Simulation summary

formula & symmetry & system & theory & remark & result & measured \\
\hline
Ag$_{5}$Pb & R32 & - & EAM (force field) & - & bulk modulus B$_{0}$ 83 GPa & - \\
Nb4Mo3Pt & Pmmm & +1.5% biaxial strain in the (001) plane & HSE06 & without LO-TO splitting & highest optical phonon frequency at Γ 260 1/cm & - \\
Ti3Ir & Fm-3m & - & PBEsol+DMFT & - & calculated band-gap energy 0.00 eV & Ti3Ir (A15, Pm-3n): band gap 0 eV (a metal, no gap) \\
Be$_{2}$C$_{3}$ & Pnnm & - & r²SCAN & - & d$_{max}$ from Be to its first coordination shell 2.353 Å & - \\
stannite-type Cu$_{2}$HgGeS$_{4}$ & - & (110) in-plane biaxial strain of -0.5% & PBEsol & - & energy difference ΔE with respect to the unstrained lattice 0.419 meV atom⁻¹; average in-plane normal stress (+ tensile, − compressive) -0.692 GPa & - \\
Hf$_{2}$IrPd & I4/mmm & - & HSE06 & - & lowest optical phonon frequency at Γ (imaginary shown as negative) 43.97 1/cm & - \\
In$_{2}$B$_{2}$PSb$_{3}$ & P3m1 & - & r²SCAN+rVV10 & - & electronic density of states near the Fermi level (within about 0.2 eV) 0.155 states/eV per atom & - \\
ordered GaAs$_{0.25}$Sb$_{0.75}$ & P3m1 & - & HSE06 & - & calculated band-gap energy 0.00 eV & GaAs0.25Sb0.75 (alloy, F-43m): band gap 0.68 eV (polycrystal, 300 K, optical) \\
Ti$_{2}$CN$_{4}$ & P-3m1 & - & BEEF-vdW & - & hole conductivity effective mass (directional harmonic mean) 1.776 m_0 & - \\
Fe7Pd & R-3m & - & PBEsol+SOC & - & electronic density of states near the Fermi level (within about 0.2 eV) 0.777 states/eV per atom; largest on-site spin moment 2.774 μB; maximum on-site orbital magnetic moment (absolute value) 0.058 μB & - \\
Sr$_{2}$SnO$_{4}$ (distrontium stannate) & Cmce & (100) in-plane biaxial strain of -1% & PBEsol & - & energy difference ΔE with respect to the unstrained lattice 2.248 meV atom⁻¹; average in-plane normal stress (+ tensile, − compressive) -2.476 GPa & - \\
WAlO$_{4}$ & Cmmm & +2% (001) biaxial strain, out-of-plane dimension fixed & r²SCAN & - & average nearest-neighbor distance 1.930 Å; minimum first-shell coordination distance d$_{min}$ of Al 1.917 Å; d$_{max}$ from Al to its first coordination shell 1.947 Å & - \\
RuCu$_{4}$Al$_{5}$ & P4/mmm & - & HSE06 & - & calculated band-gap energy 0.00 eV & - \\
TiCuAl$_{3}$ & I4mm & - & HSE06 & - & calculated band-gap energy 0.00 eV & - \\
tetragonal Ga$_{2}$Mn$_{2}$YC & P4/mmm & uniaxial strain ε = -1% along [100] & r²SCAN & - & electronic density of states near the Fermi level (within about 0.2 eV) 0.360 states/eV per atom; near-E$_{F}$ spin polarization 36.90 %; largest on-site spin moment 2.846 μB; energy difference ΔE with respect to the unstrained lattice 0.973 meV atom⁻¹; uniaxial normal stress (compression negative) -2.106 GPa & - \\
Ti$_{2}$CoSi & F-43m & - & LDA & - & volume 12.7 Å³ per atom & - \\